Task: estimate the HSEsol result for triclinic C8H9NSe in #2 (+1.5% biaxial strain in the (001) plane).
Answer: electron effective mass 1.23 m_0

Q: What does DFT (LDA) give for C4Br6 in C2/m (remark: doubtful)?
A: The electron effective mass is 1.30 m_0.

Q: What does AM05 give for triclinic ordered Sr5N2Se0.5S1.5 in #1 (-1% biaxial strain in the (010) plane)?
A: The electron effective mass is 0.28 m_0.

Q: What does DFT-r2SCAN give for orthorhombic cesium lead bromide (-1% biaxial strain in the (010) plane)?
A: The electron effective mass is 0.71 m_0.

Task: estimate the DFT-PBEsol result for weberite-type La3NbO7 in #62 (remark: doubtful).
Answer: electron effective mass 1.51 m_0

Q: What does LAK give for tetragonal ordered Mg0.6Hg0.4Se in #119?
A: The electron effective mass is 0.17 m_0.

Q: What does TM give for trigonal LaAuSeSO8 in #156?
A: The electron effective mass is 0.58 m_0.

Q: What does LMBJ give for K4Au2PBi in Amm2 (+2% uniaxial strain along [100])?
A: The electron effective mass is 0.49 m_0.

Task: estimate the r2SCAN-L result for orthorhombic SnH3Br in #36.
Answer: electron effective mass 0.51 m_0

Q: What does TM give for Cu4Al2InBS8 in C2 (+0.5% biaxial strain in the (001) plane)?
A: The electron effective mass is 0.23 m_0.

Task: estimate the HISS result for tetragonal PTO (remark: doubtful).
Answer: electron effective mass 1.06 m_0

Task: estimate the r2SCAN+rVV10 result for C2H8FN4O4P in Cc (-1% uniaxial strain along [001]) (remark: doubtful).
Answer: electron effective mass 3.29 m_0